Nb on Mo's site beside F on S's site in free-standing monolayer 2H-MoS2 by DFT-HSE06 => stable charge state at midgap Fermi level 0.00 e, most positive stable charge state 0.00 e, lowest accessible stable charge state q -1 e
CH substituting for S in freestanding single-layer GaS by dielectric-dependent range-separated hybrid r²SCAN => stable charge state at midgap Fermi level -1 e, most positive stable charge state 1 e, lowest accessible stable charge state q -1 e
atomic nickel adsorbed on suspended monolayer 2H-WS2 subjected to 2% equibiaxial tension by r²SCAN+rVV10 => stable charge state at midgap Fermi level 0.00 e